crystal  space group  case  theory  remark  result
Sr₄AuZn₃ (001)  #25  -  r2SCAN  on the first side of (001), next to Sr and Zn  N₂ dissociation barrier relative to the adsorbed molecule at the r2SCAN level 1.00 eV; Ea(N₂(g) dissociative adsorption, r2SCAN) 0.60 eV; E_ads(dissociated N₂, adjacent fragments, r2SCAN) -1.46 eV; r2SCAN saddle-point energy for N₂ dissociation 0.598 eV
Tb2Co2Al  Immm  (001) surface  r2SCAN  on (001), next to Co and Tb  N₂ dissociation barrier relative to the adsorbed molecule at the r2SCAN level 0.15 eV; E_ads(dissociated N₂, adjacent fragments, r2SCAN) -2.47 eV
LaNiIn4  Cmcm  (112) surface  r2SCAN  on (112), next to In, La and Ni  N₂ dissociation barrier relative to the adsorbed molecule at the r2SCAN level 1.78 eV; Ea(N₂(g) dissociative adsorption, r2SCAN) 0.94 eV; r2SCAN saddle-point energy for N₂ dissociation 0.938 eV
Ca₈Bi₅As (001)  #82  -  r2SCAN  on the first side of (001), next to Bi and Ca  N₂ dissociation barrier relative to the adsorbed molecule at the r2SCAN level 1.99 eV; Ea(N₂(g) dissociative adsorption, r2SCAN) 1.73 eV; E_ads(dissociated N₂, adjacent fragments, r2SCAN) 0.83 eV; r2SCAN saddle-point energy for N₂ dissociation 1.727 eV
Ba₂PtCu (0001)  #194  -  r2SCAN  on (0001), next to Ba, Cu and Pt  N₂ dissociation barrier relative to the adsorbed molecule at the r2SCAN level 2.37 eV; Ea(N₂(g) dissociative adsorption, r2SCAN) 2.08 eV; E_ads(dissociated N₂, adjacent fragments, r2SCAN) 1.66 eV; r2SCAN saddle-point energy for N₂ dissociation 2.079 eV
Fe₅Co₃ (110)  #229  -  r2SCAN  on the Fe3Co side of (110), next to Co and Fe  N₂ dissociation barrier relative to the adsorbed molecule at the r2SCAN level 1.67 eV; Ea(N₂(g) dissociative adsorption, r2SCAN) 1.01 eV; E_ads(dissociated N₂, adjacent fragments, r2SCAN) 0.18 eV; r2SCAN saddle-point energy for N₂ dissociation 1.006 eV
La3MgO  Pm-3m  (100) surface  r2SCAN  on the La2O side of (100), next to La and Mg  N₂ dissociation barrier relative to the adsorbed molecule at the r2SCAN level 0.94 eV; E_ads(dissociated N₂, adjacent fragments, r2SCAN) -5.01 eV; r2SCAN saddle-point energy for N₂ dissociation -2.346 eV
Ca₃Pt₄ZnAl₆ (010)  #71  -  r2SCAN  on the Ca3Zn side of (010), next to Al and Ca  N₂ dissociation barrier relative to the adsorbed molecule at the r2SCAN level 1.30 eV
Nb₇Rh (011̄2)  #166  -  r2SCAN  on (01−12), next to Nb  N₂ dissociation barrier relative to the adsorbed molecule at the r2SCAN level 0.80 eV; E_ads(dissociated N₂, adjacent fragments, r2SCAN) -4.77 eV; r2SCAN saddle-point energy for N₂ dissociation -2.368 eV